r2SCAN+SOC gives Hg substituting for Zn in Sc3Cu2Zn3 (space group P-62m) (1 in 9) an electronic density of states near the Fermi level (within about 0.4 eV) of 0.728 states/eV per atom. DFT-r2SCAN predicts that Rh4Co (space group C2/m) has an electronic density of states near the Fermi level (within about 0.2 eV) of 1.188 states/eV per atom, an electron spin polarization in an energy window around EF of -8.50 % and a largest local magnetic moment (spin contribution) of 2.069 μB. DFT (LDA) predicts that the (010) surface of SrAgBiSe3 (space group P21/m) (8.4 Å film) has a conduction band minimum below the vacuum level of 4.14 eV. MS-B86bl gives Au1 Pb3 (space group I-42m) an electronic density of states near the Fermi level (within about 0.4 eV) of 0.459 states/eV per atom. r2SCAN+D3(BJ) gives Al4 O7 V1 (space group Cmcm) a largest local magnetic moment (spin contribution) of 2.405 μB. DFT-r2SCAN gives the (100) surface of Zr3CoGe2 (space group Pnma) (10.6 Å film) an electron work function of 4.01 eV. DFT-r2SCAN gives the Co1 Ge1 Ir1 Ti1 (100) surface (space group I-4m2) (7.7 Å film) an average nearest-neighbor distance of 2.490 angstrom, a separation of the film's two opposite outermost atomic planes of 6.314 angstrom and a shortest interatomic contact of 2.449 angstrom. DFT-HSE06 predicts that the Al3 Cu1 Ge2 Y3 (10-10) surface (space group P-62m) (18.1 Å film) has a calculated bandgap of 0.00 eV.